First-principles data

MnAu7 [I4/mmm], neutral Mn self-interstitial (Mn_i), supercell of 32 atoms, under gold-rich conditions by GGA-PBEsol => E_f 2.37 eV
MgVI4, neutral I vacancy (next to 2 Mg and 1 V) in a sheet, 36-atom cell, from the pure elements by HSE06 hybrid DFT => E_f 3.34 eV
HfNiZn11 [P-1], neutral Zn vacancy defect (Vac_Zn) (next to 1 Hf, 1 Ni and 12 Zn), 26-atom cell, chemical potentials of the pure elements by vdW-DF2 (remark: doubtful: it includes the strain energy of another functional's geometry) => E_f -0.02 eV
Mn4AlSnC2 [P-6m2], neutral Al vacancy, 32-atom cell, from the pure elements by BLYP (remark: not the ground state; doubtful: it includes the strain energy of another functional's geometry) => E_f 1.73 eV